First-principles data

| Formula | System | Method | Mean bond length from Sc to the ligand's carboxyl O [Å] | Mean bond length from Sc to water [Å] | Number of hydrogen bonds donated to the outer waters | Number of hydrogen bonds accepted from the outer waters |
|---|---|---|---|---|---|---|
| aqueous [Sc(C2O4)(H2O)5]⁺ ion | capped trigonal prismatic, singlet, ligand bound by 2 carboxyl O; ligand, in any protonation state: oxalate | B3LYP-D4/C-PCM with 12 explicit outer waters | 2.162 | 2.196 | 8 | 3 |